* Sc₆RuRh [I4/mmm]: DFT-r2SCAN mean imaginary part of the interband dielectric function from 800 to 2500 nm 38
* LaPtAu₁₁ [C2/m]: DFT-r2SCAN mean imaginary part of the interband dielectric function from 800 to 2500 nm 43